Calculated properties

[dielectric-dependent range-separated hybrid r²SCAN] a vacancy of Se in free-standing monolayer 1T-PtSe2 (remark: such values missed their lab check): transition level above valence band (+1/0) = 0.58 eV, transition level below conduction band (+1/0) = 1.89 eV, transition level relative to the vacuum level (+1/0) = -5.86 eV, transition level above valence band (0/-1) = 1.86 eV, transition level below conduction band (0/-1) = 0.61 eV, transition level relative to the vacuum level (0/-1) = -4.58 eV
[DD-r²SCAN] InGaZnO4 [P2/m, monoclinic], complex of an aluminum dopant on a gallium site and a nitrogen dopant on an oxygen site, with its cations ordered, in its lowest form at each charge (remark: the pair may not be bound; its two charges lie on unlike sites or axes; not checked against measurements): transition level above valence band (0/-1) = 2.98 eV, pressure coefficient of the transition level's height above the valence band (0/-1) = -5 meV/GPa, pressure coefficient of the transition level's depth below the conduction band (0/-1) = 28 meV/GPa
[DD-RSH-CAM] MgAl2O4 spinel [Fd-3m], interstitial Cl (remark: a lower state may be missing; not converged with the cell's size; the carriers may be the host's own; a charge may not be stable; the host's gap may be too wide; this method missed its lab check): transition level above valence band (+3/+1) = 1.83 eV, transition level below conduction band (+3/+1) = 7.40 eV
[HSE06] 2H-MoS2 [P6_3/mmc, hexagonal], rhenium dopant on a molybdenum site (remark: spin-orbit coupling matters here, and is left out; less sure for a partly filled d or f shell): transition level above valence band (+1/0) = 0.93 eV, transition level below conduction band (+1/0) = 0.52 eV
[DD-RSH-CAM] cristobalite-like GeSe2 [I-42d, tetragonal], antimony dopant on a selenium site (remark: this method missed its lab check): transition level above valence band (+1/0) = 1.00 eV, transition level below conduction band (+1/0) = 1.87 eV, transition level above valence band (0/-1) = 1.89 eV, transition level below conduction band (0/-1) = 0.98 eV
[DD-r²SCAN] cubic diamond (C), boron-vacancy complex, in its lowest form at each charge: transition level above valence band (0/-1) = 1.89 eV, pressure coefficient of the transition level's height above the valence band (0/-1) = -3 meV/GPa, pressure coefficient of the transition level's depth below the conduction band (0/-1) = 9 meV/GPa
[r²SCAN with HSE06 band edges] zinc-blende GeSi [F-43m], Ag on Ge's site (remark: less sure for a partly filled d or f shell; a charge may not be stable): transition level above valence band (-1/-2) = 0.97 eV, transition level below conduction band (-1/-2) = 0.12 eV
[dielectric-dependent range-separated hybrid r²SCAN] adatom of O on free-standing pentagonal monolayer PdSe2 (remark: depends on the cell's size; such values missed their lab check): transition level above valence band (+1/0) = -0.11 eV, transition level below conduction band (+1/0) = 2.91 eV, transition level relative to the vacuum level (+1/0) = -6.41 eV
[HSE06] GaN, titanium interstitial defect, net spin 0 μB at charge +4 and 1 μB at charge +3 (remark: an unsure charge correction): transition level above valence band (+4/+3) = 0.70 eV, transition level below conduction band (+4/+3) = 2.52 eV
[r²SCAN with HSE06 band edges] Al7BN8 [Cm, monoclinic], hydrogen dopant on a nitrogen site, an ordered alloy, on the 2a site with 1 B + 3 Al neighbours at a mean 1.83 Å (remark: the carriers may be the host's own; a charge may not be stable; the host's gap may be too narrow): transition level above valence band (0/-1) = 4.64 eV, transition level below conduction band (0/-1) = 0.44 eV
[HISS] β-Si3N4 [P63/m], Pd on Si's site, net spin 1 μB at charge +1 and 2 μB at charge 0 (remark: the spin is unsure; this method missed its lab check): transition level above valence band (+1/0) = 0.52 eV, transition level below conduction band (+1/0) = 6.10 eV
[dielectric-dependent range-separated hybrid r²SCAN] H adsorbed on free-standing single-layer GaS (remark: the same atoms are lower as another defect; such values missed their lab check): transition level above valence band (+1/-1) = 2.62 eV, transition level below conduction band (+1/-1) = 1.67 eV, transition level relative to the vacuum level (+1/-1) = -4.71 eV
[HSE06] alpha-SnO [P4/nmm, tetragonal], tantalum interstitial defect (remark: an unsure finite-size correction; a lower state may be missing; spin-orbit coupling matters here, and is left out; less sure for a partly filled d or f shell; a charge may not be stable; this method missed its lab check): transition level above valence band (+3/+2) = 0.03 eV, transition level below conduction band (+3/+2) = 0.31 eV, transition level above valence band (+2/+1) = 0.19 eV, transition level below conduction band (+2/+1) = 0.15 eV, transition level above valence band (+1/0) = 0.22 eV, transition level below conduction band (+1/0) = 0.12 eV
[rev-vdW-DF2] Re on B's site in free-standing monolayer h-BN (remark: such values missed their lab check): transition level above valence band (+1/0) = 1.13 eV, transition level relative to the vacuum level (+1/0) = -4.84 eV, transition level above valence band (0/-1) = 4.06 eV, transition level relative to the vacuum level (0/-1) = -1.92 eV
[DD-RSH-CAM] WO3 [P2_1/c, monoclinic], germanium dopant on a tungsten site: transition level above valence band (+3/+2) = 1.79 eV, transition level below conduction band (+3/+2) = 2.10 eV, transition level above valence band (+2/-1) = 2.04 eV, transition level below conduction band (+2/-1) = 1.85 eV, transition level above valence band (-1/-2) = 2.25 eV, transition level below conduction band (-1/-2) = 1.64 eV
[HISS] m-HfO2, oxygen-site vacancy, on the O site with 4 Hf neighbours at a mean 2.20 Å, net spin 0 μB at charge 0 and 1 μB at charge -1 (remark: this method missed its lab check): transition level above valence band (0/-1) = 6.07 eV, transition level below conduction band (0/-1) = 0.51 eV
[r²SCAN with HSE06 band edges + a hydrogenic model with r²SCAN's band mass] β-MoSi2 [P6_222, hexagonal], ruthenium interstitial defect (remark: an unsure finite-size correction; a lower state may be missing; less sure for a partly filled d or f shell; this method missed its lab check): transition level above valence band (0/-1) = 0.00 eV, transition level below conduction band (0/-1) = 0.54 eV, transition level above valence band (-1/-2) = 0.01 eV, transition level below conduction band (-1/-2) = 0.53 eV
[HSE06] an adatom of S on free-standing monolayer 1T-HfS2 (remark: one charge is never the lowest in HSE06 (negative U); such values missed their lab check): transition level above valence band (+2/+1) = 0.31 eV, transition level below conduction band (+2/+1) = 1.88 eV, transition level relative to the vacuum level (+2/+1) = -6.75 eV, transition level above valence band (+1/0) = 0.09 eV, transition level below conduction band (+1/0) = 2.09 eV, transition level relative to the vacuum level (+1/0) = -6.96 eV
[HSE06] Ni adatom on a freestanding 2H-MoTe2 monolayer (remark: the same atoms are lower as another defect; such values missed their lab check): transition level above valence band (+1/0) = 0.48 eV, transition level below conduction band (+1/0) = 1.09 eV, transition level relative to the vacuum level (+1/0) = -4.74 eV
[HSE06] AlN, native aluminum interstitial, in its lowest form at each charge (remark: not checked against measurements): transition level above valence band (+3/+1) = 3.66 eV, pressure coefficient of the transition level's height above the valence band (+3/+1) = 25 meV/GPa, pressure coefficient of the transition level's depth below the conduction band (+3/+1) = 18 meV/GPa
[HSE06] an adatom of Au on free-standing monolayer 1T-ZrS2 (remark: depends on the cell's size; such values missed their lab check): transition level above valence band (0/-1) = 2.11 eV, transition level below conduction band (0/-1) = -0.05 eV, transition level relative to the vacuum level (0/-1) = -5.00 eV
[dielectric-dependent range-separated hybrid r²SCAN] an adatom of H on free-standing monolayer 2H-WS2 (remark: such values missed their lab check): transition level above valence band (0/-1) = 2.39 eV, transition level below conduction band (0/-1) = 0.54 eV, transition level relative to the vacuum level (0/-1) = -4.04 eV
[HSE06] 4H-SiC [P63mc], B on Si's site, in its lowest form at each charge (remark: not checked against measurements): transition level above valence band (0/-1) = 0.32 eV, pressure coefficient of the transition level's height above the valence band (0/-1) = -12 meV/GPa, pressure coefficient of the transition level's depth below the conduction band (0/-1) = 15 meV/GPa [lab value: SiC (4H, P63mc): defect level above the valence band 300 meV (for B, acceptor, shallowest site)]
[r²SCAN+rVV10+SOC] neighbouring upper- and lower-sublayer S vacancies in free-standing monolayer 1T-PtS2 (remark: an unsure charge correction; such values missed their lab check): transition level above valence band (+2/+1) = -0.71 eV, transition level below conduction band (+2/+1) = 2.72 eV, transition level relative to the vacuum level (+2/+1) = -7.31 eV